Calculated properties

With r2SCAN with semicore states, we obtain for the 99 O atoms in amorphous phase of In-Ga-Zn-O with 2:1:1 cation stoichiometry (defect-free, quenched sample 8) (remark: such values missed their lab check; a learned potential made the glass) an overall mean magnitude of the ¹⁷O NMR quadrupolar coupling C_Q of 3.18 MHz, a ⟨abs(C_Q)⟩ of ¹⁷O over the 31 sites with 3 metal–O bonds each of 4.61 MHz and a ⟨abs(C_Q)⟩ of ¹⁷O over the 66 sites with 4 metal–O bonds each of 2.51 MHz.
With r2SCAN+rVV10, we obtain for zinc blende Al0.67Sc0.33N with As on 4.17% of the anion sites (stress-free, one quasi-random Al32Sc16N46As2 cell) a cell volume normalised by the number of cation sites of 24.02 Å³.
Calculations on an In atom (bonded to 5 O; 2.93 Å from the defect) at an O vacancy (charge +2; the missing O was bonded to 3 In; nearest metals In at 2.7 Å, In at 2.7 Å, Ga at 2.8 Å, In at 2.9 Å and In at 3.2 Å) in a-InGaO (In:Ga = 1:1) with LAK on r2SCAN geometries (remark: such values missed their lab check, which had only other elements; a learned potential made the glass) yield an indium-115 quadrupolar coupling C_Q of 258 MHz.
Calculations on a Pb-for-Zr substitution (PbZr) in monoclinic zirconium dioxide (space group P21/c, monoclinic) (charge +1, spin 1/2, about C1 symmetry, nucleus: O with 2 Zr at 2.07 to 2.18 Å and 1 Pb at 2.11 Å, 3.03 Å from the atom with the most spin) with HSE06 yield an isotropic ¹⁷O hyperfine constant A_iso of -0.60 MHz, an anisotropic ¹⁷O hyperfine coupling constant b (A∥ = a + 2b) of -3.17 MHz, a ¹⁷O nuclear quadrupole coupling e²Qq/h of -5.34 MHz, an electric field gradient asymmetry parameter of 0.33, a N↑ − N↓ in the atom's Voronoi cell of 0.015 electrons and an integrated p spin density inside the atomic PAW sphere of 0.014 electrons.
Calculations on a freestanding TiO2 thin film with (110) surfaces and 4 cation layers derived from the orthorhombic α-PbO2-type structure (Pbcn) (indexed on a 4.5 × 5.5 × 4.9 Å cell, with 3 H2O taken up on each face per 35 Å² cell) with one-shot HSE06 on r2SCAN+rVV10 orbitals and geometries (remark: not checked against measurements; some molecules are loosely bound and turn easily; sensitive to the arrangement of H) yield a ΔIP vs. bare film (bulk VBM reference, mean of both surfaces) of -0.45 eV.
With PBEsol ΔSCF on r2SCAN+rVV10 geometries, we obtain for an F atom (in ClF; bonded to Cl) of reacted ClF3 (split into ClF (on La) and 2 × F (on La)) on unfunctionalized (0001) face of hexagonal La2O3 (coverage 0.83 per nm²) (remark: its lab check passed, but had no case like this; other products may be lower; a little less sure, as it converged slowly) a F 1s binding energy (referenced to the vacuum level of the adsorbate-free surface, calibrated to one measured line) of 689.55 eV.
With HSE06-D3(BJ)//r2SCAN+rVV10, we obtain for the reaction N-H* + SnMe4 → N-SnMe3* + CH4 (first ligand exchange) on (0001) surface of β-Si3N4 covered with NH2 (6.0 nm⁻²) and NH (6.0 nm⁻²) (1.50 nm² cell) a calculated initial band gap E_g of the thin slab with its surface states of 4.14 eV, a highest occupied level of the slab relative to the vacuum level before the reaction of -4.87 eV, a lowest unoccupied energy level of the starting slab with respect to vacuum of -0.73 eV, a calculated thin-slab E_g at the TS including surface states of 3.92 eV, a calculated E_gap (thin slab, incl. surface states, after reaction, any gas product removed) of 4.04 eV and a slab HOMO energy vs. vacuum after reaction (any gas-phase product removed) of -4.89 eV.
Calculations on the reaction OH* + H2O2 → OOH* + H2O (surface group's replacement) on hydroxylated α-Al2O3(0001), with 15.3 bridging OH per nm² (1.37 nm² cell) with HSE06-D3(BJ)//r2SCAN+rVV10 yield a calculated initial band gap E_g of the thin slab with its surface states of 5.65 eV, a highest occupied level of the slab relative to the vacuum level before the reaction of -6.33 eV, a lowest unoccupied energy level of the starting slab with respect to vacuum of -0.68 eV and a calculated thin-slab E_g at the TS including surface states of 5.04 eV.
Calculations on a two-Hf-backed O dangling-bond trap near the amorphous HfO2/single-layer WSe2 interface (1.2 Å into the amorphous HfO2 from interface 2, total charge 0, reaction: O-H + H′2 → O-H′ + HH′) with r2SCAN+rVV10 + harmonic transition-state theory (remark: one path at one site in one model; an end point may not be fully relaxed; more than one step, with one saddle converged; only H's modes are counted; no tunnelling; not checked against measurements) yield a forward H/D kinetic isotope effect at 125 °C of 5.3, a forward H/D kinetic isotope effect at 400 °C of 3.4, a kinetic isotope effect on the reverse rate constant, k_H/k_D, at 125 °C of 5.3 and a kinetic isotope effect on the reverse rate constant, k_H/k_D, at 400 °C of 3.4.
With r2SCAN ΔSCF, we obtain for a hydroxyl's O at interstitial H (charge +1) in a-InZnO (In:Zn = 2:1) (remark: a learned potential made the glass; without the cell's charged background, about 0.2 eV higher per unit of positive charge; some sites aren't minima in HSE06; some sites include a lasting rearrangement of the glass) a ΔE_B(O 1s) averaged over the 3 sites with a first coordination shell of 1 In and 1 Zn, measured from the mean O value in the film without defects of 1.38 eV and a ΔE_B(O 1s) averaged over the 4 sites with a first coordination shell of 1 In and 2 Zn, measured from the mean O value in the film without defects of 1.70 eV.
Calculations on Ni diffusion via vacancies in hexagonal tantalum diboride (space group P6/mmm, hexagonal) (on Ta's site, paired with a vacancy of Ta) with optB86b-vdW on r2SCAN geometries (remark: not checked against measurements) yield an E_b(solute–vacancy), with E_b > 0 for attraction of -0.01 eV.
Calculations on the first transition state in the aqueous oxidation of the Si-Ge bond of SiH(GeH3)(OH)-GeH3 (a cluster model of SiGe) by H2O2 with F⁻ (3 further explicit waters, etchant at 1 mol/L, its parts already together, multistep oxidation; at this point: Si-O forms and H transfer) with B3LYP-D4/C-PCM yield a silicon–germanium separation along the bond to the leaving group of 2.404 Å, an imaginary frequency magnitude of 128 cm^-1, a r(Si–O, forming) of 2.192 Å and an angle θ between the incipient bond and the bond to the leaving group (LG) of 82 °.